DFT results

| formula | space group | system | method | E_strain [meV per atom] | avg. in-plane stress (+ = tension) [GPa] |
|---|---|---|---|---|---|
| hexagonal Ag₂Rb₂SeTe | P6̄m2 | (101̄0) in-plane biaxial strain of -3% | vdW-DF3-opt2 | 8.991 | -1.599 |